Calculated properties

Compound; Symmetry; System; Functional; Formation energy from the elements [eV/atom]
SnLa3; I-4, #82; non-spin-polarized; r2SCAN; -0.52
Sc2Ni2Te5; C2/m, #12; -; r2SCAN+rVV10; -0.84
Ni2MoO5; P-1; -; r2SCAN+U; -1.57
In2SiS5; P-1, #2; -; r2SCAN+rVV10; -0.71
TiMnSrN3; C2/m, #12; -; r2SCAN; -1.26
double perovskite WNiCa2O6; -; -; r2SCAN+U; -2.63
Ag2TeS3; Cc, #9; -; r2SCAN+rVV10; -0.09
FeSrN; Cmcm, #63; -; r2SCAN; -0.50